Computed values

Compound, Symmetry, Theory, Result
BaCuPSn, "P4/nmm, no. 129", r2SCAN+rVV10, density of states at the Fermi level with spin-orbit coupling 0.59 per eV per atom
BaGaIrZn2, "P4/mmm, no. 123", DFT (r2SCAN), density of states at the Fermi level with spin-orbit coupling 0.26 per eV per atom
AsAuSr, "P-6m2, no. 187", r2SCAN+rVV10, density of states at the Fermi level with spin-orbit coupling 0.04 per eV per atom
AlHf3Sb2Zr3, "P-62m, no. 189", DFT (r2SCAN), density of states at the Fermi level with spin-orbit coupling 0.27 per eV per atom
RhSe2TeY4, "P2/m, no. 10", r2SCAN+rVV10, density of states at the Fermi level with spin-orbit coupling 0.65 per eV per atom
Co2Ni3Pt3, "Immm, no. 71", DFT (r2SCAN), density of states at the Fermi level with spin-orbit coupling 0.90 per eV per atom; binding energy per atom relative to free atoms (SOC included) 4.91 eV per atom
AlPtY4Zn2, "R-3m, no. 166", DFT (r2SCAN), density of states at the Fermi level with spin-orbit coupling 0.46 per eV per atom; binding energy per atom relative to free atoms (SOC included) 4.14 eV per atom
Al8BIr4, "I41/acd, no. 142", DFT (r2SCAN), density of states at the Fermi level with spin-orbit coupling 0.32 per eV per atom; binding energy per atom relative to free atoms (SOC included) 5.47 eV per atom
GeTa, "Immm, no. 71", DFT (r2SCAN), density of states at the Fermi level with spin-orbit coupling 0.22 per eV per atom
CoIr2La8Ru, "P2/m, no. 10", DFT (r2SCAN), density of states at the Fermi level with spin-orbit coupling 0.75 per eV per atom; binding energy per atom relative to free atoms (SOC included) 4.91 eV per atom
Hf2Ir3Y, "P4/mmm, no. 123", DFT (r2SCAN), density of states at the Fermi level with spin-orbit coupling 0.67 per eV per atom; binding energy per atom relative to free atoms (SOC included) 6.85 eV per atom
Mg2PtZr, "Cmcm, no. 63", DFT (r2SCAN), density of states at the Fermi level with spin-orbit coupling 0.56 per eV per atom; binding energy per atom relative to free atoms (SOC included) 4.10 eV per atom
Au6Hf2Zr, "C2/m, no. 12", DFT (r2SCAN), density of states at the Fermi level with spin-orbit coupling 0.50 per eV per atom
Th2CoAu, P21/m, DFT (r2SCAN), density of states at the Fermi level with spin-orbit coupling 0.71 per eV per atom
LaIr3Zn2, P6/mmm, DFT (r2SCAN), density of states at the Fermi level with spin-orbit coupling 0.71 per eV per atom; binding energy per atom relative to free atoms (SOC included) 4.85 eV per atom
IrO3, "P6322, no. 182", DFT (r2SCAN), density of states at the Fermi level with spin-orbit coupling 0.57 per eV per atom; binding energy per atom relative to free atoms (SOC included) 4.37 eV per atom